Calculated properties

We ran r2SCAN on ZnIn2GeO6 in R3 and found that its formation energy is -1.8 eV/atom.

When CaMnO2 in P4/mmm is calculated with r²SCAN+U, the formation energy is -2.6 eV/atom.

We ran r2SCAN on Zr3IrPd2 in Cmmm and found that its formation energy is -0.7 eV/atom.

When K<sub>2</sub>In<sub>2</sub>GeO<sub>6</sub> in C2/m, no. 12 is calculated with r2SCAN, the formation energy is -1.8 eV/atom.

When Na<sub>2</sub>BiNpO<sub>6</sub> in P2<sub>1</sub>/c, no. 14 is calculated with r2SCAN, the formation energy is -2.1 eV/atom.

When Ba<sub>2</sub>AgCuSe<sub>2</sub>F<sub>2</sub> in P-4m2, no. 115 is calculated with r2SCAN, the formation energy is -2.2 eV/atom.

We ran r2SCAN on CaPd<sub>2</sub>Ge<sub>2</sub> in I4/mmm, no. 139 and found that its formation energy is -0.7 eV/atom.

When Na<sub>2</sub>PoCl<sub>6</sub> in Pnnm, no. 58 is calculated with r²SCAN+rVV10, the formation energy is -1.5 eV/atom.

We ran r2SCAN on Ir<sub>5</sub>Zn<sub>2</sub>SiB<sub>2</sub> in P4/mbm, no. 127 and found that its formation energy is -0.4 eV/atom.

When MnTi2S4 in C2/m is calculated with r2SCAN, the formation energy is -1.5 eV/atom.

We ran r2SCAN on Ga<sub>3</sub>Bi in Pm-3m, no. 221 and found that its formation energy is 0.2 eV/atom.

We ran r²SCAN+rVV10 on C<sub>4</sub>H<sub>8</sub>ClN in P2<sub>1</sub>/c, no. 14 and found that its formation energy is -0.1 eV/atom.

When RhIr<sub>2</sub>Zn<sub>5</sub> in I4/mmm, no. 139 is calculated with r2SCAN, the formation energy is -0.3 eV/atom.

When C<sub>8</sub>H<sub>13</sub>NO<sub>3</sub>S in P2<sub>1</sub>, no. 4 is calculated with r²SCAN+rVV10, the formation energy is -0.3 eV/atom.

When C<sub>21</sub>H<sub>18</sub>O in P-1, no. 2 is calculated with r²SCAN+rVV10, the formation energy is -0.1 eV/atom.

When C<sub>3</sub>H<sub>10</sub>HgI<sub>3</sub>N in P2<sub>1</sub>/c, no. 14 is calculated with r²SCAN+rVV10, the formation energy is -0.3 eV/atom.

We ran r2SCAN on Li3Mg2US6 in C2/m and found that its formation energy is -1.6 eV/atom.

We ran r2SCAN on Sc<sub>2</sub>RuSi<sub>2</sub> in P4/mbm, no. 127 and found that its formation energy is -0.9 eV/atom.

We ran r2SCAN on LaAuZn<sub>4</sub> in Cmcm, no. 63 and found that its formation energy is -0.4 eV/atom.

When GaVMo3S8 in R3m is calculated with r2SCAN, the formation energy is -1.0 eV/atom.

When Sc<sub>4</sub>MnPt<sub>5</sub> in P4/mmm, no. 123 is calculated with r2SCAN, the formation energy is -1.2 eV/atom.

When KIn<sub>4</sub>Br<sub>5</sub> in I4/m, no. 87 is calculated with r²SCAN+rVV10, the formation energy is -0.9 eV/atom.

We ran r²SCAN+rVV10 on C<sub>2</sub>H<sub>4</sub>K<sub>2</sub>N<sub>2</sub>O<sub>5</sub> in P2<sub>1</sub>/c, no. 14 and found that its formation energy is -0.9 eV/atom.

When Mg<sub>5</sub>Pd<sub>6</sub>Bi in Cmmm, no. 65 is calculated with r2SCAN, the formation energy is -0.6 eV/atom.

We ran r2SCAN on SrPd<sub>3</sub>Be<sub>2</sub> in P6/mmm, no. 191 and found that its formation energy is -0.6 eV/atom.

When Ba<sub>8</sub>As<sub>5</sub> in C2/m, no. 12 is calculated with r²SCAN+rVV10, the formation energy is -1.2 eV/atom.

We ran r2SCAN on MgPtAg in C2/m, no. 12 and found that its formation energy is -0.5 eV/atom.

We ran r2SCAN on TiAu<sub>6</sub>In<sub>2</sub> in C2/m, no. 12 and found that its formation energy is -0.2 eV/atom.

We ran r2SCAN on ScTi<sub>3</sub>Sb<sub>2</sub> in I4mm, no. 107 and found that its formation energy is -0.7 eV/atom.

When KNp<sub>2</sub>I<sub>6</sub> in P-31m, no. 162 is calculated with r²SCAN+rVV10, the formation energy is -1.4 eV/atom.

When Ti<sub>8</sub>InSb<sub>2</sub> in C2/m, no. 12 is calculated with r2SCAN, the formation energy is -0.3 eV/atom.

When BaYMgNbO6 in P1 is calculated with r2SCAN, the formation energy is -3.3 eV/atom.